DFT results

## freestanding (010)-oriented antipolar Pbca Hf₀.₅Zr₀.₅O₂ thin film with a thickness of 2 cation layers, indexing cell: 10.0 × 5.2 × 5.1 Å, cation order: alternating Hf/Zr planes, adsorbates: none
r2SCAN+rVV10 results
remark: this method missed its lab check; the film left that phase as it relaxed, and what it became depends on the search
change from the bulk in the spacing between cation layers 1 and 2 (counted from the face with the higher vacuum level): -11.5 %

## free-standing HfO₂ slab (parent phase: monoclinic P21/c, orientation: (1̄01), cation layers: 8), 1 O removed per 35 Å² of each surface, with 2 F added in place of each
r2SCAN+rVV10 results
remark: not checked against measurements
change from the bulk in the spacing between cation layers 1 and 2 (counted from the surface, mean of both faces): -6.4 %
change from the bulk in the spacing between cation layers 2 and 3 (counted from the surface, mean of both faces): 4.0 %
change from the bulk in the spacing between cation layers 3 and 4 (counted from the surface, mean of both faces): 0.5 %
change from the bulk in the spacing between cation layers 4 and 5 (counted from the surface, mean of both faces): 0.1 %

## free-standing ZrO₂ slab (parent phase: polar orthorhombic Pca21, orientation: (110), cation layers: 8), polar axis ∥ c, biaxial strain ε = -3%, uncapped
r2SCAN+rVV10 results
remark: this method missed its lab check; it may have no barrier to the lower form; only metastable
change from the bulk in the spacing between cation layers 1 and 2 (counted from the face with the higher vacuum level): -3.1 %
change from the bulk in the spacing between cation layers 2 and 3 (counted from the face with the higher vacuum level): -1.8 %
change from the bulk in the spacing between cation layers 3 and 4 (counted from the face with the higher vacuum level): 6.8 %
change from the bulk in the spacing between cation layers 4 and 5 (counted from the face with the higher vacuum level): -0.9 %
change from the bulk in the spacing between cation layers 5 and 6 (counted from the face with the higher vacuum level): -1.0 %
change from the bulk in the spacing between cation layers 6 and 7 (counted from the face with the higher vacuum level): 6.0 %